DFT results

We ran DFT (r2SCAN) on Sr2Lu6O11 (C2/m) and found that its formation energy from the elements is -3.66 eV per atom.
We ran DFT (LDA) on As2O3 (P-1) and found that its formation energy from the elements is -1.39 eV per atom. In experiments on As2O3 (phase not stated), the formation enthalpy is -157 kcal/mol, or -1.362 eV/atom (298 K).
When K2SrSn4 (R3m) is calculated with DFT (PBE), the formation energy from the elements is -0.34 eV per atom.
When NdAu2In (Cmcm) (treated as non-magnetic) is calculated with DFT (PBE), the formation energy from the elements is -0.64 eV per atom.
When Zr4Os5Al (R-3m) is calculated with DFT (PBE), the formation energy from the elements is -0.50 eV per atom.
We ran DFT (r2SCAN) on LiBeBO3 (Cc) and found that its formation energy from the elements is -2.64 eV per atom.
We ran r2SCAN+rVV10 on LiH6AsO6 (Pc) and found that its formation energy from the elements is -1.33 eV per atom.
When Fe5NiAs6 (Cm) is calculated with DFT (r2SCAN), the formation energy from the elements is -0.10 eV per atom.